Computed values

KCeAgTe₄ [Pmmn, no. 59]; r²SCAN+rVV10; net magnetic moment: 0.0 μB/atom
Sc₄In₂CN [P3̄m1, no. 164]; DFT (r2SCAN); plasma frequency: 4.05 eV; rms Fermi velocity: 5.10 ×10⁵ m/s; resistivity times mean free path: 17.9 ×10⁻¹⁶ Ω m²; lowest plasma frequency: 0.75 eV; highest plasma frequency: 4.93 eV; resistivity times mean free path along best axis: 12.1 ×10⁻¹⁶ Ω m²
RaMn(AsO₄)₂ [C2/m, no. 12]; r²SCAN+U shifted to the HSE06 gap; refractive index at long wavelengths: 1.92; electronic permittivity: 3.69; refractive index at 589 nm: 1.98; birefringence at long wavelengths: 0.034; birefringence at 589 nm: 0.040; Abbe number: 21
CeNiSi2 [Cmcm]; DFT (r2SCAN); states at the Fermi level: 0.94 per eV per atom